crystal  symmetry  system  functional  remark  result  expt.
BaSrZrTiO6  F-43m  -  LAK  doubtful  hole mass (harmonic mean over directions) 1.290 m_e  -
AsP5  Cm  sheet, 3 layers  r²SCAN+D3(BJ)  -  hole mass (harmonic mean over directions) 0.326 m_e  -
SiSbSe3  R-3  sheet, 2 layers  rVV10  -  hole mass (harmonic mean over directions) 0.729 m_e  -
NbSeSI2  P-1  -  rVV10  -  hole mass (harmonic mean over directions) 1.419 m_e; shear modulus (Hill average) 12.79 GPa; Young's modulus (Hill average) 32.48 GPa; Poisson's ratio (Hill average) 0.270  -
magnesium lead tin sulfide (MgPb3SnS5)  R3m  -  TASK  -  hole mass (harmonic mean over directions) 0.222 m_e  -
tin dioxide  P-3m1  atomically thin sheet, 2-layer slab  optB88-vdW  doubtful  hole mass (harmonic mean over directions) 4.463 m_e  -
zinc metasilicate  Pnma  -  TASK  -  hole mass (harmonic mean over directions) 1.929 m_e  -
Mg2HgZnSe4  I-42m  -  SCAN+rVV10  -  hole mass (harmonic mean over directions) 0.337 m_e  -
GaAl2In2BP6  Cm  -  AK13  -  hole mass (harmonic mean over directions) 0.444 m_e  -
indium copper tin sulfide (InCuSnS3)  Ama2  -  GGA-PBEsol  -  hole mass (harmonic mean over directions) 1.101 m_e; median energy of the optical transitions 2.962 eV  -
copper(II) hexafluorozirconate  C2/m  -  r²SCAN+rVV10  doubtful  hole mass (harmonic mean over directions) 2.360 m_e  -
HfNiGe  F-43m  -  LDA  -  hole mass (harmonic mean over directions) 0.533 m_e  -
cesium rubidium chromium selenide (Cs2RbCr3Se6)  Cm  -  r²SCAN  doubtful: two programs disagree under PBEsol  hole mass (harmonic mean over directions) 0.996 m_e  -
Sn2LaBi3Pb2O12  R3  -  GGA-PBEsol  -  hole mass (harmonic mean over directions) 1.893 m_e  -
TiSi3O8  P3m1  -  BEEF-vdW  -  hole mass (harmonic mean over directions) 1.545 m_e  -
Lu2Sc2Cu4O4SeS3  I4mm  -  GGA-PBEsol  -  hole mass (harmonic mean over directions) 0.641 m_e  -
potassium sodium yttrium bromide (KNa2YBr6)  R3  -  r²SCAN  doubtful  hole mass (harmonic mean over directions) 6.489 m_e  -
VNICl3  P-1  sheet, 2 layers  HLE17  doubtful  hole mass (harmonic mean over directions) 2.020 m_e  -
beryllium zinc sulfide (BeZnS2)  Pmc21  -  GGA-PBEsol  -  hole mass (harmonic mean over directions) 0.574 m_e; shear modulus (Hill average) 46.33 GPa; Young's modulus (Hill average) 118.0 GPa; Poisson's ratio (Hill average) 0.274; longitudinal speed of sound in a polycrystal 6.544 km/s  -
yttrium oxide  C2/m  -  HSE06  -  hole mass (harmonic mean over directions) 0.903 m_e; shear modulus (Hill average) 49.66 GPa; Young's modulus (Hill average) 134.3 GPa; elastic constant C11 263.7 GPa; elastic constant C12 149.1 GPa; elastic constant C13 98.91 GPa  Y2O3 (Ia-3): shear modulus = 65.9 GPa (ceramic, dynamic elastic sphere resonance); Y2O3 (cubic, Ia-3): Young's modulus = 173 GPa
SnC6Si  I-4  -  LDA  -  hole mass (harmonic mean over directions) 0.453 m_e  -
Ge4Zn2O4BrCl3  P1  -  r²SCAN+rVV10  doubtful  hole mass (harmonic mean over directions) 1.374 m_e  -
Cu3VSe3S  R3m  -  AM05  -  hole mass (harmonic mean over directions) 0.562 m_e; energy of mixing from Cu3VSe4 and Cu3VS4 in the P-43m structure -1.9 meV/atom  -
rubidium sodium lithium telluride (Rb2NaLiTe2)  P-4m2  -  HSE06  doubtful  hole mass (harmonic mean over directions) 0.926 m_e  -